Calculated properties

1. Cs2CdGe (P-6m2): r2SCAN cell volume per atom 53.1 Å³/atom